Compound & System & Functional & Remark & Quadrupole coupling C_Q of ⁶⁷Zn [MHz] & Field-gradient asymmetry η \\
\hline
a-InGaZnO4 obtained at a quenching rate of 270 K ps⁻¹ & Zn atom (neighbours O at 1.86, 1.90 and 2.00 Å; nearest metal Ga at 3.03 Å; 2.63 Å from the defect) at interstitial H (charge +1; as a hydroxyl; nearest metals Zn at 2.4 Å, Zn at 2.6 Å, In at 2.7 Å, Ga at 3.0 Å and In at 3.0 Å) & LAK on r2SCAN geometries & such values missed their lab check; a learned potential made the glass; includes a lasting rearrangement of the glass & 48.3 & 0.56 \\